Calculated properties

r2SCAN meta-GGA predicts that monoclinic potassium pyrophosphate in C2, #5 has an E_f of -2.4 eV/atom. In experiments on K4P2O7 (phase not stated), the formation enthalpy is -3202 kJ/mol. r2SCAN+U gives triclinic cobalt tetrafluoride in P-1, #2 an E_f of -1.6 eV/atom. r2SCAN meta-GGA predicts that rhombohedral rubidium sesquioxide in R3c, #161 has an E_f of -1.0 eV/atom. In the lab, Rb2O3 (I-43d) shows a formation enthalpy of -527.5 kJ/mol (298 K). PBE+U predicts that orthorhombic VMnO3 in Cmcm, #63 has an E_f of -2.4 eV/atom. r2SCAN+U+rVV10 gives monoclinic WMnZnBr7 in C2/m, #12 an E_f of -0.9 eV/atom. GGA-PBE gives cubic lithium polonide in Fm-3m, #225 an E_f of -0.9 eV/atom. HSE06 hybrid DFT predicts that elpasolite InKCs2F6 has an E_f of -2.9 eV/atom. r2SCAN meta-GGA predicts that rhombohedral ZrLa2CaO6 in R3, #146 has an E_f of -3.6 eV/atom. r2SCAN+rVV10 gives tetragonal InTl8KS6 in I4/m, #87 an E_f of -0.6 eV/atom. r2SCAN meta-GGA predicts that MnSiF6 in R-3 has an E_f of -3.2 eV/atom. r2SCAN meta-GGA gives AcCdInO4 in Pca21 an E_f of -2.3 eV/atom. r2SCAN meta-GGA gives monoclinic AgTcO5P in C2/c, #15 an E_f of -1.7 eV/atom. r2SCAN meta-GGA gives tetragonal Sn2Mn2MgSr in P4/nmm, #129 an E_f of -0.3 eV/atom. r2SCAN meta-GGA gives tetragonal BiPd5RhGd in P4/mmm, #123 an E_f of -0.5 eV/atom. r2SCAN meta-GGA predicts that orthorhombic U4As3N4 in Amm2, #38 has an E_f of -1.4 eV/atom. r2SCANh predicts that Li5CuO3 in P2/m has an E_f of -1.7 eV/atom. r2SCAN+rVV10 gives cubic Al3Na3Sb4 in I-43d, #220 an E_f of -0.3 eV/atom. r2SCAN meta-GGA gives Cs2NaAlSb2 in Ibam an E_f of -0.6 eV/atom. r2SCAN meta-GGA predicts that orthorhombic AgErBaSe3 in Cmcm, #63 has an E_f of -1.8 eV/atom. GGA-PBE gives rhombohedral Zn14Co3Y2 in R-3m, #166 an E_f of -0.2 eV/atom. HSE06 hybrid DFT gives monoclinic Ba3Ge2O7 in C2, #5 an E_f of -2.4 eV/atom. GGA-PBE predicts that ScVN2Cl2 in P21/m has an E_f of -1.4 eV/atom. r2SCANh predicts that Cs2TeS3 in Pnma has an E_f of -0.9 eV/atom. r2SCAN meta-GGA predicts that LuSc2Pt4In in R3m has an E_f of -1.2 eV/atom.